Formula & Space group & System & Functional & Remark & Classical electron trapping barrier from configuration-coordinate potential energy curves, defect charge +3 before capture [eV] & ΔE_b for e⁻ capture (Marcus), initial charge state +3 [eV] \\
\hline
monoclinic hafnium oxide & P21/c & arsenic dopant on an oxygen site, O site type: 3 × Hf at mean 2.08 Å, spin polarization 0 μB at q = +3 and 1 μB at q = +2, metastable minimum used for q = +3 & HISS & it has rearranged away from the named sites; one charge is never the lowest (negative U); such barriers missed their lab check, and real ones can be far lower & 1.21 & 0.36 \\